r2SCAN+rVV10 predicts that cubic CoSi2(111)/anti-Ruddlesden-Popper Ca4P2O(001) (remark: this method failed a lab check: work of separation) has an ideal work of separation of 1.22 J/m2. r2SCAN+rVV10 gives P-6m2 WN(10-12) on Fm-3m CaS(100) (remark: this method failed a lab check: work of separation) an ideal work of separation of 1.33 J/m2.